DFT results

At the SevenNet-l3i5 (machine-learned potential) level, SrCaNiSi3 (P-62m) shows a mixing energy relative to Ca$_{2}$NiSi$_{3}$ and Sr$_{2}$NiSi$_{3}$ in the P-62m structure of -15.16 meV/atom.